Calculated properties

With rev-vdW-DF2, we obtain for the band of the O-H stretch of OH bonded to Si (one mode per cell) at the reacting site after the step O-H* + (O)2HfCl2* → (O)3HfCl* + HCl (earlier: HfCl4 binds at O-H and loses Cl as HCl, then the grafted group loses Cl as HCl to another O-H) on a-SiO2 surface at a coverage of 4.1 OH/nm² (computational cell 1.5 nm² in area) (remark: not checked against measurements; one small patch, and a learned potential made the glass; the product may have lower forms) an integrated IR absorption intensity per cell, polarised along the surface normal of 38 km/mol.